crystal & space group & case & theory & computed Eg (direct) [eV] \\
\hline
InGa2N3 & P3m1 & - & HSE03 & 1.292 \\
smithsonite (ZnCO3) & R-3c & at 10 GPa & GGA-PBE & 4.750 \\